First-principles data

Within PBE+D3(BJ), AlB3N4 in #44 (at 4 gigapascals) is found to have a distance from boron to the furthest atom in its first coordination sphere of 1.566 Å and a (V − V0)/V0 of -8.820 %.
Al3B5N8 in #38 (at 6 gigapascals) was studied in r2SCAN+D3(BJ), where its distance from boron to the furthest atom in its first coordination sphere equals 1.507 Å and its (V − V0)/V0 equals -11.93 %.